Computed values

At the PET-MAD-S 1.6 (machine-learned potential) level, InGaBAlP4 (Pm) shows an E_mix (ref. InGa2AlP4 and InB2AlP4, both Amm2) of 22.89 meV per atom.